Computed values

r2SCAN meta-GGA predicts that HfSi [Cmcm] has an isotropic aggregate V<sub>S</sub> of 3.136 km s⁻¹ and an elastic Debye temperature θ<sub>D</sub> of 404.2 K.